Computed values

compound & space group & case & functional & remark & result \\
\hline
ReFe3 & P63/mmc & Cd substituting for Re, 25% Cd & rVV10 & - & density of states within about 0.4 eV of the Fermi level 1.199 states/eV per atom; spin polarisation near the Fermi level -16.13 %; net spin moment of the cell 7.802 μB; largest spin moment on one atom 1.623 μB \\
VMo3N4 & P-3m1 & under -1% of biaxial strain in the (0001) plane & SCAN & - & density of states within about 0.4 eV of the Fermi level 0.379 states/eV per atom \\
NiPtSi$_{2}$ & Pmc2$_{1}$ & Cu$_\text{Ni}$ defect (next to 2 Ni, 2 Pt and 6 Si), dopant: Cu, 25% & PBE & - & density of states within about 0.4 eV of the Fermi level 0.318 states/eV per atom \\
In3Ga2Sb5 & R3m & Cd substituting for In (site 3 of 3), 16.7% Cd & r2SCAN+rVV10 & doubtful & density of states within about 0.4 eV of the Fermi level 0.142 states/eV per atom \\
MoS$_{2}$Se$_{2}$Ti & P3m1 & - & GFN1-xTB (tight binding) & doubtful: it relaxed to a cell whose proportions differ from the given one's by over 8% & density of states within about 0.4 eV of the Fermi level 0.451 states/eV per atom \\
B20 AlPt & - & - & PBEsol & doubtful & density of states within about 0.4 eV of the Fermi level 0.166 states/eV per atom \\
Ruddlesden–Popper Sr3V2O7 & I4/mmm & N substituting for O (site 3 of 3), 14.3% N & PBEsol & doubtful: the average over energy may be far from the value at the Fermi level itself, and can even change the other way & density of states within about 0.4 eV of the Fermi level 0.216 states/eV per atom \\
HfPd2 & I4/mmm & Y substituting for Hf, under +2.4% of biaxial strain in the (001) plane, 20% Y & PBE+SOC & - & density of states within about 0.4 eV of the Fermi level 0.604 states/eV per atom \\
AlZn & R-3m & Pb$_\text{Al}$ defect, on 1 of 16 sublattice sites & PBE & - & density of states within about 0.4 eV of the Fermi level 0.324 states/eV per atom \\
Ga$_{3}$K$_{2}$Mg$_{3}$ & R3m & neutral V$_\text{Mg}$ defect (next to 4 Ga, 4 K and 6 Mg), 32-atom supercell & AM05 & - & density of states within about 0.4 eV of the Fermi level 0.363 states/eV per atom \\
WSiC2 & P63mc & Ga substituting for Si, 1 in 8 & PBE & - & density of states within about 0.4 eV of the Fermi level 0.359 states/eV per atom \\
tungsten digermanide & I4/mmm & - & optB88-vdW & - & density of states within about 0.4 eV of the Fermi level 0.293 states/eV per atom \\
Ge$_{4}$Pd$_{5}$Pt$_{3}$Si$_{4}$ & Cm & - & PBE & - & density of states within about 0.4 eV of the Fermi level 0.285 states/eV per atom; energy of mixing from Pd2GeSi and Pt2GeSi in the Pmn21 structure -15.39 meV/atom \\
CPTiW & P-6m2 & As$_\text{P}$ defect (next to 6 Ti), on 1 of 8 sublattice sites & PBE & - & density of states within about 0.4 eV of the Fermi level 0.383 states/eV per atom \\
Cu$_{2}$Sb$_{2}$Sr & P4/nmm & - & r2SCAN & - & density of states within about 0.4 eV of the Fermi level 0.284 states/eV per atom \\
polydymite (trinickel tetrasulfide) & - & - & SCAN & - & density of states within about 0.4 eV of the Fermi level 0.533 states/eV per atom \\